Calculated properties

DD-r2SCAN run on c-In2O3, substitutional tellurium on the oxygen site, N↑ − N↓ equivalent to 0 μB at q = +6 and 1 μB at q = +5, higher-lying local minimum at q = +6 (remark: it has rearranged away from the named sites; a lower state was found; one charge is never the lowest (negative U); an unsure charge correction; such values missed their lab check) finished: vertical optical ionization energy, electron to the conduction band, initial charge state +5 = 3.45 eV
r2SCAN+rVV10//rev-vdW-DF2 run on Ru(cyclo[C(CHCH3)CHCHCHCH]) adsorbed on Ru/Si-terminated CsCl-type RuSi(110) precovered with 12.3 Si per nm², lateral cell area: 0.97 nm² (remark: the same calculation in rev-vdW-DF2 missed its lab check on clean surfaces; the surface itself rearranges) finished: formation energy relative to Ru(s), CH4(g) and H2(g) = 7.10 eV, adsorption energy penalty vs. the clean surface (positive = weaker binding) = -0.67 eV
HSE06 on r2SCAN geometries run on non-crystalline In-Ga oxide of metal composition In:Ga = 3:1, 18 Ga atoms, undefected host, quenched structure no. 8 (remark: such values missed their lab check; a learned potential made the glass) finished: absolute gallium-71 quadrupolar coupling C_Q averaged over all gallium atoms = 18.9 MHz, mean absolute ⁷¹Ga quadrupolar coupling constant C_Q over the 8 sites coordinated by 4 O atoms = 21.5 MHz, mean absolute ⁷¹Ga quadrupolar coupling constant C_Q over the 9 sites coordinated by 5 O atoms = 16.5 MHz
DFT (r2SCAN) run on Ru_i in amorphous La2O3, charge state 0, ground-state site in each structural model, averaged over models (remark: a learned potential made the glass; charge or spin leaves the guest in some cells) finished: Ru Bader charge = 0.25 e
HSE06 on r2SCAN geometries run on amorphous In-Ga-Zn-O (In:Ga:Zn = 3:1:1), O atom (bonded to 3 In; 3.10 Å from the defect) at an O vacancy (charge +2; the missing O was bonded to 2 In and 2 Zn; nearest metals Zn at 2.2 Å, In at 2.5 Å, Zn at 2.6 Å, In at 2.7 Å and Zn at 3.6 Å) (remark: such values missed their lab check; a learned potential made the glass) finished: ¹⁷O quadrupolar coupling constant C_Q = 5.76 MHz
ωB97X-D3(BJ) run on reactant adduct in the vapor-phase ligand-exchange step Al(C2H5)Cl2 + Zn(C2H5)2 → Al(C2H5)2Cl + Zn(C2H5)Cl, in the singlet electronic state finished: d(Zn–Cl) for the bond formed by the reaction = 2.82 Å, Mayer bond order of the Zn–Cl bond formed in the reaction = 0.14
r2SCAN with HSE06 band edges run on zincblende BP (space group F-43m), interstitial platinum atom, using elemental reference phases for the atomic chemical potentials (remark: a lower state may be missing; not checked against measurements) finished: midgap formation energy = 6.66 eV, favoured charge state with the Fermi energy at the middle of the band gap = 0.00 e
DFT (r2SCAN) run on hcp-Ru STGB (10-12)[1-210] with Sb solute, areal solute density 1/0.69 nm⁻² (remark: only its sign was checked against measurements) finished: change in Griffith work of interfacial separation per solute atom (Rice-Wang, negative if embrittling), solute kept at the site where cleavage finds it = -1.11 eV, areal change in separation energy caused by the solute, with no solute rearrangement to other sites on the fracture surface = -0.26 J/m^2
DFT (r2SCAN) run on C54 TiSi2(001)/wurtzite AlN(000-1) (N-terminated) coincidence interface with Ti at a substitutional Si site, most stable site, one antisite atom per 0.79 nm², matched at 4:9 surface cells, rotated by 0.1°, AlN strained by 2.5% and 1.9%, with a the shortest axis and c the longest (remark: an idealized interface, with no sites tried inside the AlN) finished: distance from the Ti antisite atom to the nearest Si atom = 2.64 Å, d_min(Ti-Ti) from the antisite atom = 2.81 Å, Bader partial charge of the Ti antisite defect atom = 1.21 e, Hirshfeld spin moment of the Ti antisite atom = 0.00 μB, Voronoi volume at the Ti antisite site = 16.1 Å3
RPBE ΔSCF on r2SCAN+rVV10 geometries run on uncovered (110) face of tungsten, O atom (in CO; bonded to C, and to 2 W of the surface) of reacted COS (split into CO (on W) and S (on W)), adsorbed at an areal density of 0.88/nm² (remark: not checked against measurements; other products may be lower) finished: O 1s BE shift (after adding the work function of the surface without adsorbates, reference: O attached to C in COS vapor) = -3.87 eV
DFT (PBEsol) run on diffusion of the interstitial B along the Σ9 (221)[1-10] symmetric tilt grain boundary in CsCl-type NiAl (remark: not checked against measurements; some host atoms leave their sites in the lowest form) finished: energy barrier to migration along [1-10] = 0.74 eV, energy barrier to migration along [11-4] = 1.21 eV, excess migration barrier over bulk for the easiest direction = 0.59 eV, migration barrier in the easiest direction minus the bulk's, plus the segregation energy = -1.34 eV
r2SCAN+rVV10 run on ferroelectric o-phase (Pca21) Hf0.5Zr0.5O2 (001) layer between two grounded Ti-terminated TiN (111) contacts, 8 cation planes thick, ordered alloy, rock-salt TiN strained to fit the film, abrupt single-domain model, polarization counted from cubic fluorite, with Sc in place of all the outermost cations and 1/2 O removed for each outermost cation at its top interface, polarized away from the top interface, planes counted from the interface that the polarization points away from (remark: not checked against measurements; the film became distorted at an interface) finished: average Bader charge of the cations in cation plane 7 = 2.55 e, average Bader charge of the cations in cation plane 8 = 2.00 e
HSE06 ΔSCF on r2SCAN+rVV10 geometries run on pristine In0.5Ga0.5As (110) facet, surface In atom (bonded to 3 As, and to I of the adsorbate; 0.3 Å below the adsorbate-free surface's top heavy atom) beside reacted SiH2I2 (split into H2ISi (on As) and I (on In)), adsorbed at an areal density of 0.69/nm² (remark: its lab check passed, but had no case like this; the alloy is an ordered stand-in; its calibration, in a metal, may not carry over; other products may be lower) finished: In 3d5/2 binding energy (referenced to the vacuum level of the adsorbate-free surface, calibrated to one measured line) = 449.21 eV
CCSD(T)//ωB97X-D3(BJ) run on ligand redistribution HfH3Cl(g) + BH3(g) → HfH4(g) + BH2Cl(g) (remark: not checked against measurements) finished: ΔrH(298 K) = 130.8 kJ/mol
ωB97X-D3(BJ) run on the gas-phase ligand exchange GaH(CH3)2 + AlH3 → GaH2(CH3) + AlH2(CH3) finished: ΔSTS (298 K, 1 bar, singlet, step 2 of 2, vs. separated reactants) = -152.2 J/(mol K), ZPE correction to the TS enthalpy relative to the isolated reactants (singlet surface, step 2 of 2) = 11.9 kJ/mol
HSE06 (partly with r2SCAN force constants) + T-matrix and Boltzmann transport run on m-HfO2, substitutional copper on the hafnium site, -2 charge state with 1 unpaired electron, Cu relaxed away from the lattice site, without free-carrier scattering, 1e20 defects per cm³, orientationally averaged (remark: the same calculation in r2SCAN missed its lab check on dopants that give free carriers; the defect's scattering is probably a little low; leaves out scattering by the defect's spin or reorientation; the host's anharmonic force constants fit less well than usual) finished: lattice contribution to the thermal conductivity at 200 K = 15.1 W/mK, lattice contribution to the thermal conductivity at 400 K = 8.10 W/mK, lattice contribution to the thermal conductivity at 600 K = 5.73 W/mK
hybrid DFT (HSE06) run on zincblende BAs, substitutional copper on the boron site, overall spin moment 2 μB when the defect charge is 0, 1 μB when it is -1 (remark: the spin is unsure; the carrier changes its orbital on the way; such barriers missed their lab check, and real ones can be far lower) finished: non-radiative hole-capture barrier by Marcus theory, starting from charge state -1 = 0.25 eV
r2SCAN on r2SCAN+rVV10 geometries run on amorphous Ta2O5 with 4.7 OH per nm², adsorbed product of the step O-H* + TiCl4 → O-TiCl3* + HCl, coverage 0.79 per nm² (remark: one small patch, and a learned potential made the glass; the surface is metastable, as it has a lower form; the product may have lower forms) finished: E_vac(with adsorbate) − E_vac(without adsorbate) = 1.10 eV
DFT (r2SCAN) run on Mo (space group Im-3m), ordered substitutional alloy with Mn occupying 1/16 of the Mo sites, neutral Mo15Mn supercell, space group Pm-3m, uniaxial tension along [100], transverse stresses relaxed finished: total magnetisation of a 16-atom cell strained 0% in tension = 2.49 μB, total magnetisation of a 16-atom cell strained 1% in tension = 2.5 μB, total magnetisation of a 16-atom cell strained 2.5% in tension = 2.54 μB, total magnetisation of a 16-atom cell strained 5% in tension = 2.63 μB, total magnetisation of a 16-atom cell strained 7.5% in tension = 2.78 μB, total magnetisation of a 16-atom cell strained 10% in tension = 2.92 μB
PBEsol at r2SCAN's lattice run on monoclinic ZrO2, calcium-carbon pair (Ca_Zr–C_O), charge state +4, 3-fold coordinated O site, C1 symmetry finished: mean separation of the defect's carbon atom from 3 neighbouring oxygen atoms = 1.287 Å
r2SCAN+rVV10 run on Cl substituting for Si at the coincidence interface of B20 CoSi(001) with two sheets of graphene, solute coverage of one atom per 0.77 nm², surface unit cells matched 4:15, relative rotation 15°, 0.8% and -3% strain on graphene (remark: not checked against measurements; an idealized interface, with no sites tried inside the graphene; r2SCAN probably overstates its magnetism; may not be fully relaxed; the host has moments that may be an artifact; the interface was relaxed in a higher electronic state) finished: free-surface segregation energy from a substitutional site in bulk CoSi (negative if bound) (solute on the graphene fracture surface) = -1.87 eV
ωB97M-V//ωB97X-D3(BJ) run on the gas-phase dissociation La(iPr-fmd)3⁺ → La(iPr-fmd)2⁺ + iPr-fmd, iPr-fmd: N,N'-diisopropylformamidinato (remark: not checked against measurements) finished: energy of dissociation at 0 K = 2.28 eV
RPBE on r2SCAN geometries run on amorphous TiB2 with one Ti atom replaced by Au, arithmetic mean over sites (remark: not checked against measurements; a learned potential made the glass) finished: E_sub with μ_Au and μ_Ti set to the bulk elements = 3.05 eV
optB86b-vdW on r2SCAN geometries run on PtAl2 (space group Fm-3m), Au migration by the vacancy mechanism, on Al's site, paired with a vacancy of Al (remark: not checked against measurements; an upper bound; activation energies built on it missed their lab check) finished: Em (3D) = 0.84 eV, E_saddle,max (solute hops) − E_min (solute–vacancy pair) = 0.61 eV